We ran DFT (r2SCAN) on hcp Ru(10-11) with one adsorbed N atom per cell (cut with its top layer 0.34 Å above the next, 105 Å² surface cell) (remark: not checked against measurements) and found that its fraction of reflected electrons with conserved in-plane wavevector is 0.68 and its interband reflection fraction for electrons is 0.57.